DFT results

HSE03 run on Rh2NiAl4 [R-3m], neutral Ni interstitial, 28-atom cell finished: density of states N(E) averaged over approximately E_F ± 0.4 eV = 0.263 states/eV per atom